DFT results

| Crystal | Symmetry | System | Method | Result |
|---|---|---|---|---|
| Li3SeF | Pm-3m | - | PBEsol | lowest optical phonon at the zone centre (negative if imaginary) 167.7 cm⁻¹ |
| PbSbO₂I | P2₁/m, No. 11 | - | PBEsol | bulk modulus 34 GPa |
| Sr₂CdBi₂ | Cmc2₁, No. 36 | fixed Sr₂MgBi₂ cell | PBEsol | lowest optical phonon at the zone centre (negative if imaginary) 39.10 cm⁻¹ |
| Cs₂LiBiCl₆ | Fm3̄m, No. 225 | - | HSE06@PBE | calculated smallest direct gap 4.892 eV |